Calculations on a (11$\bar{2}$0) slab of rhombohedral KCrS$_{2}$ (R$\bar{3}$m, no. 166) (t$_{film}$ = 5.4 Å) with DFT (r2SCAN) (remark: doubtful: the run may have ended in a false, metastable or unconverged electronic or spin state) yield an electron affinity of 3.22 eV. Calculations on a (100) slab of orthorhombic ordered ZnS$_{0.6}$Se$_{0.2}$Te$_{0.2}$ (Imm2, no. 44) (t$_{film}$ = 3.9 Å) with DFT-PBEsol yield an electron affinity of 3.30 eV.